tetragonal ordered AgGa0.5Al0.5Se2 [I-4, #82], shells: Ag 4d Se 4p | PBEsol-1/2 on Ag 4d and Se 4p | difference between the direct and fundamental band gaps (PBEsol-1/2 on Ag 4d and Se 4p) 0.00 eV